Compound & Space group & System & Functional & Remark & Result \\
\hline
θ-Al2O3 & - & interstitial molybdenum diffusion, path: the lowest for long-range travel along one line, charge +2 & HSE06 & a rival form or path lies close; the supercell may bias an open shell's anisotropy; not checked against measurements & rate of change of the diffusion barrier with equibiaxial tensile strain in the (001) plane -429 meV/%; dE_m/dε (uniaxial stress ∥ [100], tensile ε > 0) -145 meV/% \\
the gas-phase ligand exchange Ni(Me-amd)2 + AlH3 → NiH(Me-amd) + AlH2(Me-amd) & - & Me-amd: N,N'-dimethylacetamidinate & PBE0-D3(BJ)//ωB97X-D3(BJ) & not checked against measurements; spin-contaminated & singlet TS enthalpy at 298 K with respect to the isolated reactants (step 1 of 2) -147.0 kJ/mol \\
ordered Hf0.5Zr0.5O2 & Pc, No. 7 & H_i-Mg_Hf complex, net spin 1 μB at charge +2 and 0 μB at charge +1, in a metastable form at charge +1 & HSE06 & - & ΔQ in the one-dimensional configuration coordinate diagram (+2/+1) 3.03 amu^½ Å; maximum atomic displacement between charge states +2 and +1 0.23 Å \\
Si0.5Ge0.5(100), with OH on each dimer's Si and H on its Ge, on alternate sides of the row & - & recoil ejection of GeH from the surface, kick along the outward normal to the group GeH as a whole, which has 1 Ge-Ge and 2 Ge-Si bonds to the surface and whose Ge lies 2.12 Å below the highest atom, 1.22 nm² cell at 0 K, one trajectory after a recoil of 8.166 eV, the departing fragment being the kicked atoms with any ligands that hung on them, less any that have broken away & r2SCAN molecular dynamics & - & maximum backward pull on the departing fragment 4.20 eV/Å; rise of the departing fragment at the greatest force 1.13 Å \\
the reaction CH2CCH* → CH2CC* + H* on Al/Cu-terminated η2-CuAl(001) (axes b < c < a) & - & - & optB88-vdW//rev-vdW-DF2 & not checked against measurements & reaction energy E_rxn, non-interacting separate adsorbates 0.53 eV \\
step Rh(acac)(CO)2* → Rh(CH3C(O)CHC(CH2)O)(CO)2* + H* on the (211) surface of rhodium precovered with 7.9 O atoms per square nanometre & - & 1.78 nm² cell, acac: acetylacetonate & harmonic transition-state theory on r2SCAN+rVV10//rev-vdW-DF2 & the same calculation in rev-vdW-DF2 missed its lab check on clean surfaces' barriers; the surface itself rearranges; the layer rearranges into a higher form than its reference, and a lower one may exist; the slab's lower magnetic state isn't used; may be too fast, as any rise to the separated fragments isn't counted & decadic logarithm of the forward rate coefficient in s⁻¹ at 200 °C 3.9; decadic logarithm of the forward rate coefficient in s⁻¹ at 300 °C 5.3; decadic logarithm of the forward rate coefficient in s⁻¹ at 400 °C 6.3 \\
a-InGaZnO (In:Ga:Zn = 5:1:6) & - & O atom (bonded to 4 In; 3.37 Å from the defect) at an O vacancy with one H 3.2 Å away (charge -1; as H on metal; the missing O was bonded to 1 In, 1 Ga and 1 Zn; the metals nearest to the vacant site are In at 1.7 Å, In at 2.0 Å, In at 2.3 Å, Zn at 2.3 Å and Zn at 3.7 Å) & r2SCAN & not checked against measurements; a learned potential made the glass; the structure isn't a minimum in HSE06; metals trap two of the electrons, and in HSE06 such forms are almost never as stable as charge +1; without the cell's charged background, about 0.2 eV higher per unit of positive charge; with the core hole its sign may differ & initial-state ΔBE(O 1s) vs. the O mean in the defect-free film 0.28 eV; defect-induced initial-state shift in the O 1s binding energy of the same atom 0.02 eV \\
ZrSiO4 & I4_1/amd, No. 141 & Au_i, in the growth that favours it most, with chemical potentials relative to the elements of 0 eV for Au & r2SCAN with HSE06 band edges & a lower state may be missing; not checked against measurements & E_form at the VBM (q = +2) 1.53 eV; E_form at the VBM (q = +1) 3.22 eV; E_form at the VBM (q = 0) 7.81 eV; defect formation energy E^f for a mid-gap Fermi level 6.45 eV \\
monoclinic HfO2 & - & H_i-W_Hf complex, charge +1, spin 1, about C1 symmetry, nucleus: Hf with 7 O at 2.03 to 2.27 Å, 3.45 Å from the atom with the most spin & HSE06 & - & net spin within the atom's Voronoi cell 0.003 electrons; d-projected spin magnetization within the atom's PAW sphere 0.002 electrons \\
reaction Sc(Me-amd)Cp2* → Sc(Me-amd)(Cp)* + (Cp)* on Al/Sc-terminated Al3Sc(111) precovered with 6.9 CH3 per nm² & - & 2.03 nm² cell, Me-amd: N,N'-dimethylacetamidinate & optB88-vdW//rev-vdW-DF2 & the same calculation in rev-vdW-DF2 missed its lab check on clean surfaces' barriers; only an estimate, as no saddle converged & Ea from the adsorbed reactant 1.88 eV; ETS relative to the gas-phase reactant 0.94 eV \\
rutile TiO2 & - & Tc_Ti, charge -1, spin 1, about D2h symmetry, nucleus: O with 2 Ti at 1.87 to 1.94 Å and 1 Tc at 2.05 Å, 2.05 Å from the atom with the most spin, mean of 4 alike & DD-PBE0 on HSE06 geometries & - & a_iso(¹⁷O) -0.33 MHz; ¹⁷O anisotropic HFCC A_aniso (A∥ = A_iso + 2A_aniso) -2.62 MHz; quadrupolar coupling constant χ of oxygen-17 -2.62 MHz; net spin within the atom's Voronoi cell 0.040 electrons \\
the fcc Cu(111) / L12 Ni3Si(111) junction & - & listed from the bottom up, matched at 4:1 surface cells, strained by up to 1.6%, close-packed rows parallel & PBEsol + Landauer transport & the same calculation in r2SCAN missed its lab check on sharp joins of pure metals; an idealized interface & AR 7.99 fΩ m²; average reflection probability R for electrons incident from the lower Cu side 91.2 %; mean electron reflection probability for incidence from the upper Ni3Si 65.8 %; ballistic Landauer conductance per unit area 0.09827 ×10¹⁵ S/m² \\
Mo3Si & Pm-3n, No. 223 & Cr3Si-type structure, in tension along [110], other stresses relaxed & r2SCAN & past the first instability in r2SCAN & interatomic distance of the most elongated Mo-Si neighbor pair at 20% strain in tension 3.254 Å; interatomic distance of the most elongated Mo-Si neighbor pair at 22.5% strain in tension 3.319 Å; interatomic distance of the most elongated Mo-Si neighbor pair at 25% strain in tension 3.383 Å; interatomic distance of the most elongated Mo-Si neighbor pair at 27.5% strain in tension 3.448 Å; interatomic distance of the most elongated Mo-Si neighbor pair at 30% strain in tension 3.509 Å; interatomic distance of the most elongated Mo-Si neighbor pair at 32.5% strain in tension 3.567 Å \\
(001)-oriented polar orthorhombic ZrO2 (space group Pca2_1) between short-circuited titanium-terminated TiN(111) electrodes & - & 8 cation planes thick, rock-salt TiN strained to fit the film, abrupt single-domain model, polarization counted from cubic fluorite, with 1/2 O added and 1/2 H added for each outermost cation at its top interface, polarized toward the top interface & TASK on r2SCAN+rVV10 geometries & not checked against measurements & electric field across the film thickness (negative when opposing the polarisation) -1.4 MV/cm \\
Bi on Zr's site in amorphous Zr41Si11N48 & - & mean over sites & r2SCAN & not checked against measurements; a learned potential made the glass; some hops end in hardly any well; other atoms move most in some hops; sites were chosen for an easy hop of the host's atom & vacancy exchange barrier with a neighboring Zr vacancy 0.89 eV \\
vacancy-compensated Gd-doped Pca2₁ Hf0.75Zr0.25O2, Gd on 12.5% of cation sites and vacancies on 3.12% of O sites & - & stress-free, one quasi-random Hf21Zr7Gd4O62 cell, lowest unconstrained path found for polarization reversal in 32 formula units & r2SCAN & not checked against measurements; its saddle is one of uniform reversal & polarization switching barrier 37.6 meV per formula unit \\